Simulation summary

r2SCAN gives NiCu₆Al₇ (P2/m) a bulk modulus B of 141 GPa.